bare α-quartz SiO2(0001), closed by siloxane bridges, band of the wag of CH2 bonded to C and N (mixed with the umbrella of CH3 bonded to C; 4 modes per cell) at the reacting site after the step Hf(NEtMe)4 → Hf(NEtMe)3* + NEtMe*, 1.4 nm² cell | r²SCAN+rVV10 (remark: the product may have lower forms) | portion of the band attributable to the stated motion: 54 %
pristine Si(001)(2×1), band of the rock of SiH2 bonded to Si (mixed with the wag of SiH2 bonded to Si; one mode per cell) at the reacting site after the step Si2H6(g) → Si2H5* + H* (at the two atoms of one dimer (bare Si and bare Ge)), 2.4 nm² supercell | r²SCAN+rVV10 (remark: the product may have lower forms) | portion of the band attributable to the stated motion: 48 %
clean (-111) facet of m-HfO2, band of the antisymmetric deformation of CH3 bonded to N (mixed with the umbrella of CH3 bonded to N; the higher in wavenumber of 2 such; 2 modes per cell) at the reacting site after the step SiMe3(NMe2) → SiMe3* + NMe2*, 1.3 nm² supercell | r²SCAN+rVV10 (remark: the product may have lower forms) | portion of the band attributable to the stated motion: 70 %
(0001)-oriented α-Al2O3 with a hydroxylated surface (15.3 bridging OH sites/nm²), band of the bend of OH bonded to two Al (mixed with the bend of CH bonded to two C and Hf; the 2nd highest in wavenumber of 4 such; 2 modes per cell) at the reacting site after the step O-H* + Hf(MeCp)2Me(OMe) → O-Hf(MeCp)2(OMe)* + CH4, 1.4 nm² supercell | r²SCAN+rVV10 (remark: the product may have lower forms) | portion of the band attributable to the stated motion: 62 %